| crystal | symmetry | case | functional | remark | result |
|---|---|---|---|---|---|
| InNa3Se2 | #47 | at 2 gigapascals | r2SCAN | doubtful: the k-mesh, or the interpolation on it, may be too coarse | volume 28.8 Å^3/atom |
| Ba2MnTcO6 | #139 | - | PBE+U | - | highest spin moment of any atom 4.550 μB |
| SnTe | - | atomically thin sheet | LDA | - | a 4.433 Å; lattice parameter b 4.435 Å; mean nearest-neighbour distance 2.884 Å; distance between the outermost atomic planes 3.143 Å |
| Co3Zn2O8 | #186 | under biaxial strain of +0.5% in the (0001) plane | r2SCAN | - | volume 9.8 Å^3/atom |